Calculated properties

At the DFT (r2SCAN) level, a nitrogen–nitrogen defect pair (NO–NO) in alpha-quartz GeO2 (in the q = 0 charge state) (remark: such values missed their lab check) shows an initial-state O 1s BE shift vs. pristine bulk (one atom at 3.2 Å from the defect center, lower-valued of 2 distinct environments there) of 0.12 eV, an initial-state ΔEB(O 1s) w.r.t. perfect crystal (one atom at r = 3.2 Å from defect center, higher-valued of 2 site types at this r) of 0.27 eV, an O 1s ΔBE (initial state, defective minus perfect crystal, 2-atom average at 3.6 Å from the defect center) of 0.05 eV, an initial-state O 1s BE shift vs. pristine bulk (one atom, 3.8 Å from defect center) of -0.04 eV, an initial-state O 1s BE shift vs. pristine bulk (one atom, 4.3 Å from defect center) of 0.02 eV and an initial-state Ge 2p BE shift vs. pristine bulk (one atom, 4.8 Å from defect center) of 0.18 eV.
At the HSE06 on r²SCAN geometries level, an O atom (bonded to 2 In and 1 Ga at 1.87 to 2.08 Å) in amorphous In-Ga-Zn-O (In:Ga:Zn = 3:1:1) (defect-free, melt-quenched sample 6) (remark: such values missed their lab check; a learned potential made the glass) shows a C_Q(¹⁷O) of 3.90 MHz.
According to HSE06 + one-dimensional multiphonon theory, a nitrogen–aluminum defect pair (NSi–AlSi) in Si (net spin moment: 0 μB for charge 0, 1 μB for charge -1) (remark: such values missed their lab check badly, and real capture can be far faster) has a σn (direct multiphonon, 300 K, q = 0) of 1.8e-16 cm², a σn (direct multiphonon, 150 K, q = 0) of 6.4e-18 cm², a σn (direct multiphonon, 450 K, q = 0) of 5.4e-16 cm², a direct multiphonon electron capture coefficient at 300 K for the defect in charge state 0 of 3.8e-09 cm³/s and an Ea of the electron capture cross section around 300 K, defect initially in charge state 0 of 0.09 eV.
At the RPBE on r²SCAN geometries level, one impact of a neutral 15 eV Ar atom on free-standing SLG (normal incidence, impact line 1.10 Å from one top C atom and 1.11 Å from another top C atom, slab at 0 K, at peak force on the projectile) (remark: not checked against measurements; one trajectory, not a mean) shows a system potential energy measured from that of the unperturbed target and the free projectile of 9.56 eV.